Relaxed structures from a DFT study of In on Ga's site at the P core of the 30° Shockley partial in GaP (F-43m)

They can include metastable forms and reference structures, such as a clean host or a free molecule. Learned potentials proposed many of the starting structures, and made any amorphous part.

The defect in the dipole's cell (Ga287InP288), relaxed in r2SCAN:
576
Lattice="20.6184 -18.908 0.9328 19.5518 18.908 -0.8187 0 0 15.4207" pbc="T T T"
P 12.015 9.048 -0.342
Ga 27.621 9.825 -0.276
P 16.535 5.898 -0.174
Ga 25.441 6.669 -0.197
P 18.739 9.032 -0.156
P 25.411 9.027 -0.201
Ga 14.261 9.825 -0.222
Ga 20.966 9.811 -0.151
P 14.286 12.191 -0.197
P 21.07 2.742 -0.066
Ga 16.601 3.542 -0.111
Ga 23.287 3.529 -0.091
P 23.223 5.887 -0.145
Ga 18.767 6.674 -0.143
P 20.964 12.169 -0.117
Ga 23.183 12.947 -0.146
Ga 16.528 12.971 -0.125
P 23.2 15.303 -0.075
Ga 14.646 0.4 0.04
Ga 21.18 0.385 0.045
P 16.591 15.331 -0.041
Ga 18.832 16.132 -0.016
P 12.498 -0.44 0.117
Ga 25.827 -2.745 0.23
Ga 12.497 -2.809 0.268
P 28.168 -6.666 0.389
Ga 10.321 -6.079 0.438
P 10.356 -3.768 0.432
P 30.425 -3.447 0.389
Ga 30.408 -5.832 0.481
P 8.07 -6.741 0.57
Ga 5.853 -2.827 0.662
P 5.863 -0.467 0.725
Ga 32.694 -2.7 0.827
Ga 3.746 0.418 0.915
P 39.64 -0.407 1.063
Ga 37.437 0.396 1.121
P 32.867 -0.355 1.23
P 4.068 2.768 1.165
Ga 6.331 3.573 1.225
P 6.383 5.93 1.318
Ga 33.165 3.602 1.442
P 9.306 -0.652 1.544
P 33.201 5.951 1.476
Ga 8.643 6.673 1.502
P 10.989 2.701 1.633
P 30.953 2.885 1.609
Ga 28.759 6.727 1.61
P 28.744 9.073 1.63
Ga 10.896 9.867 1.56
Ga 13.217 3.535 1.733
P 13.165 5.898 1.661
P 26.56 5.9 1.723
Ga 15.404 6.681 1.739
P 15.387 9.042 1.719
Ga 24.302 9.81 1.736
P 17.725 2.748 1.841
P 24.406 2.746 1.839
Ga 19.949 3.531 1.85
Ga 26.615 3.538 1.776
P 19.885 5.889 1.793
Ga 22.109 6.67 1.783
P 22.08 9.029 1.773
Ga 17.623 9.821 1.77
P 17.636 12.183 1.805
P 24.295 12.168 1.765
Ga 19.867 12.968 1.822
P 28.886 -0.391 1.882
Ga 24.535 0.388 1.937
P 19.917 15.33 1.903
Ga 22.145 16.128 1.884
P 15.652 -0.398 2.029
P 22.322 -0.403 1.973
Ga 11.347 0.377 1.974
Ga 17.863 0.393 1.99
P 18.011 -16.143 2.123
Ga 20.234 -15.344 2.093
P 20.233 -3.543 2.106
Ga 15.778 -2.757 2.129
Ga 22.457 -2.759 2.11
P 20.297 -12.983 2.167
Ga 15.864 -12.183 2.222
Ga 22.528 -12.196 2.179
P 15.868 -9.826 2.244
P 22.55 -9.833 2.205
Ga 18.088 -9.044 2.203
Ga 24.784 -9.048 2.249
P 18.067 -6.685 2.185
P 24.777 -6.686 2.221
Ga 20.29 -5.902 2.172
P 13.573 -3.561 2.216
P 26.973 -3.534 2.199
Ga 29.205 -2.708 2.24
Ga 30.939 0.627 2.242
Ga 13.612 -5.922 2.259
Ga 27.014 -5.894 2.29
Ga 9.205 -2.917 2.283
P 29.281 -9.855 2.393
Ga 11.42 -9.079 2.369
P 11.405 -6.729 2.394
P 31.534 -6.662 2.444
Ga 6.957 -5.953 2.51
P 6.972 -3.596 2.559
Ga 33.787 -5.908 2.653
P 33.839 -3.547 2.736
In 7.23 0.405 2.66
Ga 36.104 -2.776 2.828
P 2.737 -0.408 2.864
Ga 0.537 0.402 2.918
P 36.337 -0.418 3.03
Ga 34.144 0.362 3.126
P 7.519 2.86 3.178
P 34.249 2.753 3.327
Ga 32.098 6.719 3.424
Ga 9.81 3.492 3.491
Ga 29.887 3.694 3.548
P 9.792 5.871 3.465
P 29.859 6.018 3.538
P 12.022 9.059 3.515
Ga 12.026 6.686 3.564
Ga 14.264 9.837 3.635
Ga 27.633 9.832 3.574
P 14.351 2.745 3.704
P 27.727 2.756 3.697
Ga 16.589 3.531 3.749
P 16.529 5.891 3.683
P 23.23 5.89 3.709
Ga 18.762 6.672 3.713
Ga 25.447 6.68 3.655
P 18.74 9.032 3.699
P 25.417 9.038 3.653
Ga 20.969 9.815 3.705
P 14.281 12.202 3.661
P 20.976 12.176 3.738
Ga 16.523 12.974 3.735
Ga 23.2 12.96 3.71
Ga 27.801 0.373 3.826
P 21.075 2.745 3.786
Ga 23.29 3.531 3.761
P 16.576 15.334 3.824
P 23.245 15.323 3.784
Ga 18.813 16.132 3.844
P 19.004 -0.401 3.909
P 25.605 -0.404 3.903
Ga 14.478 0.394 3.929
Ga 21.21 0.388 3.891
P 21.334 -16.138 4.015
Ga 23.573 -15.34 4.029
Ga 19.114 -2.759 4.024
P 12.234 -0.416 4.033
Ga 16.904 -15.349 4.067
P 16.963 -12.984 4.134
P 23.642 -12.979 4.11
Ga 19.184 -12.195 4.102
P 19.199 -9.832 4.128
Ga 21.427 -9.048 4.128
P 21.411 -6.688 4.108
Ga 16.953 -5.906 4.114
Ga 23.642 -5.906 4.134
P 16.901 -3.548 4.053
P 23.587 -3.548 4.06
Ga 12.441 -2.771 4.131
Ga 25.817 -2.754 4.093
Ga 25.882 -12.191 4.177
P 25.915 -9.825 4.191
Ga 14.759 -9.052 4.182
P 14.738 -6.697 4.171
P 28.172 -6.662 4.244
P 30.441 -3.442 4.239
P 12.548 -9.847 4.265
Ga 28.16 -9.04 4.296
Ga 10.261 -5.905 4.31
Ga 30.413 -5.829 4.334
P 10.222 -3.512 4.317
P 8.061 -6.72 4.423
Ga 5.921 -2.814 4.556
Ga 32.731 -2.732 4.67
Ga 31.009 0.624 4.723
P 6.107 -0.456 4.758
Ga 3.901 0.401 4.784
P 39.579 -0.407 4.934
Ga 37.379 0.399 5.002
P 4.088 2.766 5.012
P 33.059 -0.412 5.074
Ga 6.337 3.573 5.099
P 6.389 5.93 5.184
Ga 33.186 3.607 5.277
P 33.209 5.954 5.332
P 30.989 2.869 5.425
Ga 8.646 6.676 5.356
Ga 10.896 9.87 5.416
P 10.947 2.684 5.512
P 13.153 5.882 5.521
Ga 28.755 6.735 5.488
P 28.742 9.078 5.491
Ga 13.198 3.513 5.601
Ga 26.606 3.542 5.612
P 19.886 5.888 5.647
P 26.555 5.904 5.578
Ga 15.396 6.672 5.596
Ga 22.11 6.668 5.636
P 15.384 9.036 5.572
P 22.078 9.026 5.628
Ga 17.622 9.817 5.624
Ga 24.299 9.803 5.592
P 24.289 12.159 5.626
P 29.064 -0.34 5.728
P 17.729 2.748 5.692
P 24.399 2.747 5.695
Ga 19.952 3.53 5.703
P 17.638 12.178 5.656
Ga 19.869 12.967 5.674
Ga 22.145 16.134 5.729
P 15.673 -0.404 5.827
P 22.3 -0.405 5.843
Ga 17.877 0.392 5.81
Ga 24.503 0.387 5.817
P 19.92 15.329 5.75
P 17.998 -16.141 5.982
Ga 20.223 -15.341 5.951
P 20.293 -12.98 6.023
Ga 22.523 -12.189 6.036
P 18.066 -6.685 6.045
Ga 20.289 -5.903 6.03
P 13.576 -3.567 6.037
P 20.23 -3.545 5.967
Ga 15.78 -2.763 5.968
Ga 22.452 -2.761 5.968
Ga 11.171 0.37 6.037
Ga 15.87 -12.18 6.076
P 15.87 -9.824 6.103
P 22.55 -9.827 6.06
Ga 18.09 -9.043 6.061
Ga 24.786 -9.041 6.107
P 24.784 -6.677 6.077
Ga 13.617 -5.926 6.098
Ga 27.024 -5.882 6.145
P 26.995 -3.516 6.051
Ga 29.234 -2.676 6.088
P 29.282 -9.854 6.249
Ga 11.42 -9.082 6.191
P 11.409 -6.733 6.185
P 31.531 -6.66 6.302
Ga 6.954 -5.984 6.381
Ga 9.154 -2.886 6.368
Ga 33.782 -5.905 6.519
P 6.953 -3.639 6.464
P 33.826 -3.542 6.615
Ga 36.087 -2.764 6.695
P 2.737 -0.402 6.675
Ga 0.542 0.406 6.738
Ga 7.065 0.412 6.738
P 36.268 -0.401 6.926
Ga 34.057 0.42 7.049
P 7.457 2.743 7.031
P 9.148 -0.593 7.064
P 34.236 2.785 7.193
P 9.766 5.853 7.322
Ga 32.09 6.723 7.276
Ga 9.755 3.47 7.355
Ga 29.893 3.59 7.382
P 29.874 5.948 7.383
Ga 12.01 6.671 7.419
P 12.015 9.049 7.369
Ga 27.623 9.822 7.434
P 27.709 2.772 7.541
P 16.535 5.898 7.537
Ga 25.441 6.669 7.513
P 25.412 9.026 7.509
Ga 14.261 9.826 7.489
P 14.285 12.191 7.514
Ga 27.878 0.42 7.619
P 14.375 2.744 7.557
P 21.07 2.742 7.644
Ga 16.6 3.541 7.601
Ga 23.287 3.529 7.619
P 23.223 5.887 7.566
Ga 18.767 6.675 7.568
P 18.74 9.034 7.555
Ga 20.968 9.814 7.56
P 20.969 12.174 7.595
Ga 16.527 12.971 7.586
Ga 23.189 12.956 7.567
P 23.21 15.317 7.641
P 25.665 -0.393 7.729
P 16.589 15.331 7.67
Ga 18.829 16.133 7.696
P 12.47 -0.441 7.841
P 18.966 -0.4 7.771
Ga 14.626 0.398 7.758
Ga 21.18 0.384 7.754
P 21.337 -16.136 7.863
Ga 16.903 -15.345 7.929
Ga 23.576 -15.338 7.875
P 16.885 -3.544 7.909
P 23.596 -3.541 7.913
Ga 19.102 -2.757 7.88
Ga 25.827 -2.745 7.94
P 16.962 -12.981 7.991
P 23.643 -12.977 7.96
Ga 19.184 -12.194 7.96
Ga 25.883 -12.19 8.035
P 19.203 -9.832 7.984
P 25.914 -9.825 8.049
Ga 14.749 -9.05 8.038
Ga 21.429 -9.046 7.985
P 14.725 -6.692 8.028
P 21.416 -6.686 7.963
Ga 16.943 -5.904 7.97
Ga 23.647 -5.901 7.988
Ga 12.493 -2.809 7.981
P 12.529 -9.828 8.118
P 28.168 -6.665 8.101
P 30.425 -3.447 8.1
Ga 28.159 -9.042 8.152
Ga 10.317 -6.062 8.155
Ga 30.408 -5.832 8.193
P 10.347 -3.746 8.156
P 8.073 -6.747 8.281
Ga 5.863 -2.795 8.402
Ga 32.693 -2.7 8.538
P 5.898 -0.418 8.571
Ga 3.751 0.426 8.653
P 39.631 -0.407 8.781
Ga 37.431 0.397 8.834
P 32.866 -0.355 8.939
P 4.057 2.775 8.875
Ga 6.327 3.547 8.948
P 6.383 5.91 9.039
Ga 33.164 3.601 9.151
P 33.201 5.95 9.185
Ga 8.638 6.666 9.216
P 9.215 -0.605 9.328
P 10.986 2.698 9.339
P 30.952 2.885 9.319
Ga 28.761 6.723 9.319
P 28.746 9.067 9.339
Ga 10.894 9.862 9.271
Ga 13.214 3.532 9.444
P 13.162 5.894 9.371
P 26.56 5.899 9.432
P 15.386 9.041 9.429
Ga 24.301 9.808 9.446
P 24.406 2.746 9.549
Ga 26.615 3.537 9.486
P 19.885 5.888 9.503
Ga 15.401 6.679 9.45
Ga 22.109 6.669 9.494
P 22.08 9.028 9.484
Ga 17.622 9.821 9.48
P 17.636 12.182 9.515
P 24.295 12.166 9.475
Ga 19.867 12.969 9.533
P 28.885 -0.391 9.593
Ga 24.535 0.388 9.646
P 17.725 2.747 9.551
Ga 19.949 3.53 9.56
P 19.916 15.33 9.615
Ga 22.142 16.13 9.597
P 15.653 -0.4 9.736
P 22.323 -0.403 9.682
Ga 11.307 0.373 9.698
Ga 17.863 0.392 9.698
P 18.009 -16.142 9.834
Ga 20.231 -15.342 9.805
P 20.233 -3.544 9.815
Ga 15.78 -2.759 9.838
Ga 22.457 -2.759 9.819
P 20.295 -12.982 9.879
Ga 15.864 -12.183 9.932
Ga 22.525 -12.195 9.892
P 22.549 -9.832 9.917
Ga 18.088 -9.044 9.913
P 18.067 -6.686 9.895
P 24.776 -6.684 9.934
Ga 20.29 -5.902 9.882
P 13.575 -3.564 9.923
P 26.972 -3.534 9.91
P 15.868 -9.827 9.953
Ga 24.783 -9.045 9.964
Ga 13.615 -5.924 9.967
Ga 27.013 -5.894 10.002
Ga 9.192 -2.896 10.009
Ga 29.204 -2.708 9.95
Ga 30.938 0.627 9.952
P 29.279 -9.861 10.106
Ga 11.421 -9.082 10.076
P 11.408 -6.732 10.1
P 31.532 -6.665 10.155
Ga 6.959 -5.969 10.22
P 6.978 -3.617 10.271
Ga 33.784 -5.91 10.364
P 33.836 -3.548 10.447
Ga 7.218 0.389 10.354
Ga 36.1 -2.777 10.538
P 2.725 -0.409 10.581
Ga 0.528 0.404 10.635
P 36.329 -0.418 10.741
Ga 34.139 0.363 10.838
P 7.501 2.71 10.859
P 34.247 2.753 11.037
Ga 32.098 6.716 11.133
Ga 9.781 3.447 11.194
P 9.774 5.837 11.174
P 29.859 6.016 11.249
P 12.015 9.045 11.225
Ga 29.886 3.693 11.258
Ga 12.013 6.666 11.274
Ga 14.257 9.829 11.345
Ga 27.635 9.823 11.283
P 14.352 2.743 11.413
P 27.727 2.756 11.407
P 16.529 5.89 11.393
P 23.23 5.889 11.419
Ga 18.762 6.672 11.424
Ga 25.447 6.678 11.365
P 18.741 9.032 11.409
P 25.417 9.035 11.362
Ga 20.97 9.817 11.415
P 14.277 12.196 11.372
P 20.98 12.179 11.448
Ga 16.519 12.97 11.445
Ga 23.205 12.966 11.42
Ga 27.801 0.373 11.536
P 21.076 2.744 11.496
Ga 16.59 3.53 11.459
Ga 23.29 3.53 11.471
P 16.572 15.331 11.534
P 23.256 15.332 11.491
P 19.007 -0.402 11.616
P 25.604 -0.404 11.614
Ga 14.482 0.392 11.634
Ga 21.213 0.388 11.599
Ga 18.809 16.13 11.554
P 21.331 -16.137 11.727
Ga 23.57 -15.34 11.742
Ga 19.116 -2.759 11.734
P 12.242 -0.422 11.735
Ga 16.901 -15.348 11.778
P 16.961 -12.983 11.844
P 23.64 -12.979 11.823
Ga 19.182 -12.194 11.813
P 19.198 -9.832 11.839
Ga 21.425 -9.047 11.84
P 21.409 -6.687 11.819
Ga 16.954 -5.907 11.824
Ga 23.64 -5.903 11.845
P 16.903 -3.549 11.762
P 23.586 -3.546 11.771
Ga 12.445 -2.777 11.839
Ga 25.816 -2.754 11.804
Ga 25.883 -12.198 11.89
P 25.914 -9.83 11.903
Ga 14.76 -9.054 11.892
P 14.74 -6.699 11.88
P 30.439 -3.444 11.95
P 12.549 -9.85 11.972
Ga 28.159 -9.043 12.007
P 28.171 -6.665 11.955
Ga 10.265 -5.916 12.015
Ga 30.412 -5.831 12.045
P 10.23 -3.526 12.02
P 8.066 -6.732 12.13
Ga 5.937 -2.797 12.244
P 6.188 -0.429 12.338
Ga 32.729 -2.733 12.381
Ga 31.007 0.623 12.433
Ga 3.939 0.393 12.467
P 39.566 -0.408 12.643
Ga 37.369 0.399 12.713
P 4.092 2.757 12.72
P 33.057 -0.413 12.786
Ga 6.35 3.528 12.787
P 6.395 5.898 12.882
Ga 33.185 3.607 12.988
P 33.208 5.955 13.043
P 30.988 2.868 13.136
Ga 8.644 6.664 13.064
Ga 10.894 9.864 13.125
P 10.947 2.673 13.218
P 13.151 5.877 13.23
Ga 28.755 6.733 13.2
P 28.742 9.076 13.204
Ga 13.196 3.509 13.309
Ga 26.606 3.542 13.323
P 26.555 5.903 13.288
Ga 15.394 6.67 13.305
Ga 22.11 6.667 13.346
P 15.382 9.034 13.282
P 22.078 9.025 13.338
Ga 17.62 9.815 13.334
Ga 24.299 9.802 13.301
P 24.289 12.157 13.335
P 29.063 -0.341 13.438
P 17.731 2.748 13.402
P 24.398 2.746 13.406
Ga 19.954 3.53 13.413
P 19.887 5.888 13.356
P 17.637 12.177 13.366
Ga 19.868 12.966 13.382
Ga 22.145 16.133 13.433
P 15.683 -0.405 13.53
Ga 17.884 0.392 13.517
Ga 24.503 0.388 13.528
P 19.92 15.328 13.457
P 22.3 -0.405 13.554
P 17.995 -16.141 13.693
Ga 20.222 -15.341 13.663
P 20.29 -12.98 13.734
Ga 22.521 -12.19 13.747
Ga 20.288 -5.903 13.741
P 13.58 -3.57 13.746
P 20.229 -3.544 13.678
Ga 15.783 -2.763 13.677
Ga 22.452 -2.76 13.679
Ga 11.192 0.36 13.733
Ga 15.868 -12.18 13.787
P 15.869 -9.824 13.814
P 22.549 -9.828 13.771
Ga 18.089 -9.043 13.772
Ga 24.785 -9.039 13.815
P 18.065 -6.685 13.757
P 24.783 -6.676 13.786
Ga 13.619 -5.929 13.808
P 26.994 -3.516 13.762
Ga 29.233 -2.677 13.798
Ga 11.422 -9.089 13.899
P 11.413 -6.743 13.89
Ga 27.023 -5.882 13.855
P 29.281 -9.863 13.958
P 31.53 -6.664 14.011
Ga 6.954 -5.99 14.08
Ga 9.166 -2.91 14.063
Ga 33.781 -5.908 14.229
P 6.958 -3.647 14.152
P 33.825 -3.545 14.326
Ga 36.086 -2.766 14.406
P 2.74 -0.402 14.355
Ga 0.544 0.405 14.432
Ga 7.098 0.396 14.374
P 36.266 -0.402 14.639
P 9.18 -0.616 14.724
P 7.467 2.728 14.74
Ga 34.056 0.42 14.76
P 34.236 2.785 14.904
P 9.768 5.848 15.032
Ga 32.09 6.724 14.988
Ga 9.762 3.463 15.064
Ga 29.893 3.59 15.093
P 29.874 5.949 15.095
Ga 12.011 6.67 15.13
Ga 27.878 0.42 15.33
P 14.377 2.745 15.266
P 27.709 2.773 15.253
P 25.664 -0.392 15.441
P 18.966 -0.399 15.482
P 21.34 -16.138 15.571
Ga 16.902 -15.344 15.641
Ga 23.582 -15.345 15.585
P 16.885 -3.543 15.621
P 23.596 -3.541 15.623
Ga 19.102 -2.756 15.591
P 16.962 -12.981 15.702
P 23.644 -12.982 15.668
Ga 19.183 -12.194 15.671
Ga 25.885 -12.196 15.728
P 19.202 -9.832 15.695
Ga 14.748 -9.05 15.749
Ga 21.429 -9.046 15.695
P 14.724 -6.691 15.74
P 21.415 -6.686 15.674
Ga 16.942 -5.903 15.682
Ga 23.646 -5.9 15.698
P 12.528 -9.828 15.831
P 25.915 -9.829 15.751
Ga 28.159 -9.044 15.858
